DFT results

crystal & symmetry & case & functional & remark & net magnetic moment μ [Bohr magnetons per atom] \\
\hline
TiNbO$_{4}$ & I$\bar{4}$m2 & - & rSCAN & - & 0.11 \\
RuCo & R-3m & +5.4% shear strain between [11-20] and [1-100] & DFT-PBEsol & not the ground state & 0.44 \\